K6RuF12 in R-3 by r2SCAN meta-GGA → site-resolved magnetic moment (Ru) 1.63 μB
MnRhTeO6 in P-31c by r2SCAN+U → site-resolved magnetic moment (Mn) 4.11 μB, site-resolved magnetic moment (Rh) -0.31 μB, site-resolved magnetic moment (O) -0.04 μB
Y5Si2Te2 in Cmce by r2SCAN+rVV10 → site-resolved magnetic moment (Si) -0.04 μB
ScHfCo10 in Pmmm by r2SCAN meta-GGA → site-resolved magnetic moment (Sc) -0.38 μB, site-resolved magnetic moment (Hf) -0.35 μB